formula & case & functional & remark & result \\
\hline
hydrogen-terminated Si(001)-2×1 surface & reaction SnCl2(g) + H* → SnHCl2* (insertion in a surface bond) at a surface Si atom, 2.36 nm² supercell & transition-state theory on HSE06-D3(BJ)//r²SCAN+rVV10 with a CCSD(T) cluster correction & not checked against measurements & log_10 r for barrier crossing from the gas phase (r in s⁻¹ per unoccupied site, p = 1 Torr, T = 400 °C) -5.8; log_10 r for barrier crossing from the gas phase (r in s⁻¹ per unoccupied site, p = 1 Torr, T = 600 °C) -4.0; log_10 r for barrier crossing from the gas phase (r in s⁻¹ per unoccupied site, p = 1 Torr, T = 800 °C) -2.9; log_10 r for barrier crossing from the gas phase (r in s⁻¹ per unoccupied site, p = 1 Torr, T = 1000 °C) -2.1; log10 of the rate constant (s⁻¹) for reaction from the adsorbed state at 400 °C 1.1; log10 of the rate constant (s⁻¹) for reaction from the adsorbed state at 600 °C 3.8 \\
hydroxylated α-cristobalite SiO$_{2}$(101) with 4.9 single silanols per nm² & reaction O-AlMe(OiPr)* + O3 → O-Al(OiPr)(CH2-OOOH)* (oxidant's insertion; following O-H* + AlMe2(OiPr) → O-AlMe(OiPr)* + CH4; the grafted Al is bonded to one O and one OH of the surface), 1.63 nm² surface cell & transition-state theory on RPBE//r²SCAN+rVV10 & not checked against measurements; one determinant describes ozone poorly & lg(r/s⁻¹) per free surface site, gas → TS, 1 Torr, 100 °C -9.1; lg(r/s⁻¹) per free surface site, gas → TS, 1 Torr, 200 °C -6.8; lg(r/s⁻¹) per free surface site, gas → TS, 1 Torr, 300 °C -5.2; lg(r/s⁻¹) per free surface site, gas → TS, 1 Torr, 400 °C -4.1 \\
otherwise hydrogen-terminated Si(001) 2x1 surface & reaction SiHCl3(g) → SiHCl2* + Cl* (dissociative adsorption) at neighbouring atoms of two dimers in one row (bare Ge and bare Ge), 2.36 nm² surface cell & transition-state theory on r²SCAN+rVV10 & this method missed its lab check on barriers & lg(r/s⁻¹) per free surface site, gas → TS, 1 Torr, 400 °C 1.4; lg(r/s⁻¹) per free surface site, gas → TS, 1 Torr, 600 °C 1.4; lg(r/s⁻¹) per free surface site, gas → TS, 1 Torr, 800 °C 1.5; lg(r/s⁻¹) per free surface site, gas → TS, 1 Torr, 1000 °C 1.5; log10 of the rate constant in s⁻¹ from the adsorbed state at 400 °C 9.7; log10 of the rate constant in s⁻¹ from the adsorbed state at 600 °C 10.2 \\
otherwise H-terminated GaN(0001) & reaction NH3(g) + C2H5* → NH2* + C2H6(g) (exchange with a surface group; the molecule's H atom bonds to the surface group's C atom, and the rest of the molecule stays on the surface) at a surface Ga atom, H-covered to 0.75 monolayer, next to an H-covered Ga, 1.05 nm² periodic surface cell & transition-state theory on ωB97M-V//r²SCAN+rVV10 & not checked against measurements & lg(r/s⁻¹) per free surface site, gas → TS, 1 Torr, 700 °C 1.6; lg(r/s⁻¹) per free surface site, gas → TS, 1 Torr, 900 °C 1.8; lg(r/s⁻¹) per free surface site, gas → TS, 1 Torr, 1100 °C 1.9; log10 of the rate constant in s⁻¹ from the adsorbed state at 700 °C 2.6; log10 of the rate constant in s⁻¹ from the adsorbed state at 900 °C 4.3; log10 of the rate constant in s⁻¹ from the adsorbed state at 1100 °C 5.5 \\
H-terminated Ge(110) & reaction SnCl2(g) + H* → SnHCl2* (insertion in a surface bond) at a surface Ge atom, 1.36 nm² surface cell & transition-state theory on RPBE//r²SCAN+rVV10 & not checked against measurements & lg(r/s⁻¹) per free surface site, gas → TS, 1 Torr, 300 °C -13.4; lg(r/s⁻¹) per free surface site, gas → TS, 1 Torr, 400 °C -11.2; lg(r/s⁻¹) per free surface site, gas → TS, 1 Torr, 500 °C -9.5 \\
(10$\bar{1}$0) surface of β-Si$_{3}$N$_{4}$ covered by 4.5 NH$_{2}$ and 4.5 NH per nm² & reaction NH2* + H2S → SH* + NH3 (surface group's replacement), 1.32 nm² surface cell & transition-state theory on ωB97M-V//r²SCAN+rVV10 with a CCSD(T) cluster correction & not checked against measurements & lg(r/s⁻¹) per free surface site, gas → TS, 1 Torr, 100 °C -9.0; lg(r/s⁻¹) per free surface site, gas → TS, 1 Torr, 200 °C -6.8; lg(r/s⁻¹) per free surface site, gas → TS, 1 Torr, 300 °C -5.3; lg(r/s⁻¹) per free surface site, gas → TS, 1 Torr, 400 °C -4.3; log10 k$_{int}$ (k$_{int}$ in s⁻¹, from an intermediate) at 100 °C -1.4; log10 k$_{int}$ (k$_{int}$ in s⁻¹, from an intermediate) at 200 °C 1.5 \\
amorphous-phase HfO$_{2}$, θ(F) = 6.7 nm⁻² & ligand transfer F* + SiCl2(CH3)2 → Cl* + SiFCl(CH3)2, which hands Cl to a top Hf atom (originally bonded to 5 F and 1 O), 1.19 nm² surface cell & transition-state theory on ωB97M-V//r²SCAN+rVV10 & r2SCAN+rVV10 missed its lab check on barriers; a higher saddle may lie on the way; one patch of a glass that a learned potential made; the barrier may be largely the molecule's release from another site; the surface is metastable, as it has a lower form & log10 of the pseudo-first-order rate constant in s⁻¹ per free site, from the gas at 1 Torr and 250 °C -1.7; log10 of the pseudo-first-order rate constant in s⁻¹ per free site, from the gas at 1 Torr and 350 °C -1.4; log10 of the rate constant (s⁻¹) from the adsorbed state at 150 °C -2.3; log10 of the rate constant (s⁻¹) from the adsorbed state at 250 °C 0.3; log10 of the rate constant (s⁻¹) from the adsorbed state at 350 °C 2.1 \\
otherwise H-covered 4H-SiC(000-1) with bilayer steps & reaction SiH3CH3(g) → SiH2CH3* + H* (dissociative adsorption; SiH2CH3 goes to the C atom and H to the Si atom) at an atom of a step's edge and a top atom bonded to it (bare Si and bare C), 2.62 nm² cell & transition-state theory on r²SCAN+rVV10 & this method missed its lab check on barriers & lg(r/s⁻¹) per free surface site, gas → TS, 1 Torr, 1100 °C 2.1; lg(r/s⁻¹) per free surface site, gas → TS, 1 Torr, 1350 °C 2.1; lg(r/s⁻¹) per free surface site, gas → TS, 1 Torr, 1600 °C 2.1; log10 of the rate constant in s⁻¹ from the adsorbed state at 1100 °C 10.7; log10 of the rate constant in s⁻¹ from the adsorbed state at 1350 °C 10.9 \\